[r2SCAN] Ta2NbVO10 [Pm]: Ta3NbO10–NbV3O10 mixing energy (Pm endmembers as reference) = 12.93 meV/atom
[PBEsol] TaNbV2O10 [Pm] (remark: doubtful: it relaxed to a cell whose proportions differ from the given one's by over 8%): Ta3NbO10–NbV3O10 mixing energy (Pm endmembers as reference) = 14.29 meV/atom